| Formula | Space group | Functional | Result |
|---|---|---|---|
| PbCuP₂O₇ | P2₁/c, #14 | r2SCAN+U | largest spin moment within a sphere 0.76 μB; mean spin splitting in the top 1 eV of filled states 0.022 eV; mean spin splitting in the bottom 1 eV of empty states 0.005 eV |
| Mn3InC | Pm-3m | r2SCAN | largest spin moment within a sphere 3.19 μB |
| CuAl2Br8 | C2/m | r2SCAN+U+rVV10 | largest spin moment within a sphere 0.48 μB |
| CrSnAsO₆ | P4₂nm, #102 | r2SCAN+U | largest spin moment within a sphere 2.43 μB; best other order less best altermagnet -1.9 meV per magnetic atom |